At the PBEsol level, trigonal In₃Cu₂ [P3̄m1] shows a density of states within about 0.4 eV of the Fermi level of 0.347 states/eV per atom.

At the HISS level, ReOF2 [C2/m] (remark: doubtful: the k-mesh, or the interpolation on it, may be too coarse) shows a density of states within about 0.2 eV of the Fermi level of 0.135 states/eV per atom.

At the r2SCAN level, tetragonal Ru₂MgBaO₈ [I4̄] shows a largest spin moment on one atom of 1.055 μB, a density of states within about 0.4 eV of the Fermi level of 0.356 states/eV per atom and a spin polarisation near the Fermi level of 14.06 %.

At the HSEsol level, a neutral interstitial Ne atom (Neᵢ) in trigonal SnPd₂Se₃ [P3̄] (36-atom simulation cell) shows a density of states within about 0.4 eV of the Fermi level of 0.419 states/eV per atom.